Simulation summary

With MACE-MPA-0 (machine-learned potential), we obtain for orthorhombic Zr2Fe2Sn (Cmmm, orthorhombic) a formation energy per atom of -0.3 eV/atom.
Calculations on hexagonal Ti6SnTe2 (P-62m, hexagonal) with r2SCAN yield a formation energy per atom of -0.4 eV/atom.
Calculations on HgBe4Se2Te3 (R3m) with TPSS (remark: doubtful: it includes the strain energy of another functional's geometry) yield a formation energy per atom of -0.4 eV/atom.
Calculations on tetragonal ZrRuRh2B (P4/mmm, tetragonal) with MACE-MPA-0 (machine-learned potential) yield a formation energy per atom of -0.7 eV/atom.
With MACE-MPA-0 (machine-learned potential), we obtain for tetragonal Sc4IrPd3 (P4/mmm, tetragonal) a formation energy per atom of -0.9 eV/atom.
With PET-OMAD-S (machine-learned potential), we obtain for hexagonal BaCuAs (P6_3/mmc, hexagonal) a formation energy per atom of -0.7 eV/atom.
Calculations on rhombohedral ZrSn3S8 (R-3m, rhombohedral) with BLYP yield a formation energy per atom of -0.6 eV/atom.
Calculations on Hg4MgZnSeTe5 (Cm) with SevenNet-l3i5 (machine-learned potential) yield a formation energy per atom of -0.4 eV/atom.
With PBEsol, we obtain for orthorhombic ruthenium diboride a formation energy per atom of -0.3 eV/atom.
Calculations on tetragonal Mg4IrCu (I422, tetragonal) with vdW-DF3-opt2 yield a formation energy per atom of -0.3 eV/atom.
Calculations on Zn2In3 (P-3m1) with WC yield a formation energy per atom of 0.1 eV/atom.
Calculations on tetragonal Co2ZnSi2 (P4/mbm, tetragonal) with HSE06 (remark: doubtful: it includes the strain energy of another functional's geometry) yield a formation energy per atom of -0.1 eV/atom.
Calculations on orthorhombic YScGe2 (Amm2, orthorhombic) with LDA yield a formation energy per atom of -0.9 eV/atom.
Calculations on Ti2Pd2Au2InAl (P-4m2) with PBEsol yield a formation energy per atom of -0.6 eV/atom.
With PET-OMAD-S (machine-learned potential), we obtain for orthorhombic Ti2TaSi6 (C222, orthorhombic) a formation energy per atom of -0.6 eV/atom.
Calculations on trigonal YZrPd2Sb2 (P-3m1, trigonal) with HSE06 yield a formation energy per atom of -1.1 eV/atom.
Calculations on orthorhombic YHfNO2 (I2_12_12_1, orthorhombic) with r²SCAN+D3(BJ) yield a formation energy per atom of -3.1 eV/atom.
Calculations on Pb6SnTe7 (R-3m) with PET-MAD-S 1.6 (machine-learned potential) yield a formation energy per atom of -0.5 eV/atom.
With r²SCAN+rVV10, we obtain for monoclinic Mg8NiRh3 (C2/m, monoclinic) a formation energy per atom of -0.3 eV/atom.
With HSE06, we obtain for AgCu2Sn4 (R-3m) a formation energy per atom of 0.0 eV/atom.
Calculations on Y2MgAl (P4/mmm) with PET-OMAD-S (machine-learned potential) yield a formation energy per atom of -0.3 eV/atom.
With SCAN+rVV10, we obtain for hexagonal AgCuMn2O4 (P-6m2, hexagonal) (remark: not the ground state; doubtful: it includes the strain energy of another functional's geometry) a formation energy per atom of -1.5 eV/atom.
With PET-OMat-S (machine-learned potential), we obtain for monoclinic Ca2Au3Ga (Cm, monoclinic) a formation energy per atom of -0.7 eV/atom.
With HSE06, we obtain for orthorhombic Pb2HfOS3 (Immm, orthorhombic) a formation energy per atom of -1.3 eV/atom.